Q: What does RPBE ΔSCF on r2SCAN+rVV10 geometries give for an I atom (bonded to Si, and to 2 Co of the surface; one of 2 alike) of intact adsorbed SiH2I2 on bare Co(0001) (coverage 1.19 per nm²) (remark: its lab check passed, but had no case like this; at best metastable, as a reacted form is lower)?
A: The core-level I 3d5/2 binding energy (from the Fermi level, calibrated to one measured line) is 620.64 eV.